At the r2SCAN+rVV10 level, SrCoP [P4/nmm, no. 129] shows a R(450 nm) of 39 %, a R(550 nm) of 39 %, a R(633 nm) of 47 % and a R(650 nm) of 47 %.
At the r2SCAN level, Pd2Pt2SeS3 [P-4m2] shows a DOS at E_F of 0.066 per eV per atom.
According to r2SCAN, Ni₂PtSn [P4/mmm, no. 123] has an absorptive part of the interband relative permittivity at 0.5 eV of 22, an absorptive part of the interband relative permittivity at 0.75 eV of 46, an absorptive part of the interband relative permittivity at 1 eV of 60, an absorptive part of the interband relative permittivity at 1.25 eV of 64, an absorptive part of the interband relative permittivity at 1.5 eV of 54 and an absorptive part of the interband relative permittivity at 2 eV of 28.
According to HSE06, AgCrP2Se6 [C2] has a calculated E_gap of 1.38 eV.